Computed values

Compound; Case; Method; Remark; Energy difference between final and initial states, E_f − Ei [eV]
O vacancy near the SiO2/GaN interface, polar faces of GaN; 3.0 Å into the amorphous SiO2 from interface 1, the Ga face, (0001), of GaN against SiO2, total charge 0, reaction: among the atoms of Si-Si + a free H atom, a step that breaks Ga-O and forms Si-H; r2SCAN meta-GGA; "one path at one site in one model; the start was held apart, and is no minimum; not checked against measurements"; -0.63
an O vacancy near the interface of SiO2 on the polar faces of 4H-SiC; 3.5 Å into the amorphous SiO2 from interface 1, the Si face, (0001), of 4H-SiC against SiO2, total charge 0, reaction: Si-Si + a free H atom → Si• + H-Si, or a bridge of H; r2SCAN meta-GGA; "one path at one site in one model; the start is hardly a minimum; the reactants have a lower arrangement; the products have a lower arrangement; not checked against measurements"; -2.03